* alpha-SeSn in Pnma, +3.6% shear deformation between [100] and [010]: LDA optical transition energy (median) 2.591 eV, directional harmonic mean hole mass ⟨1/mh*⟩⁻¹ 0.208 m_0, E(ε) − E(0) 1.407 meV atom⁻¹, stress in shear 0.483 GPa [experimental value: unstrained SeSn (orthorhombic, Pnma): hole mass 0.15 m_e (density-of-states)]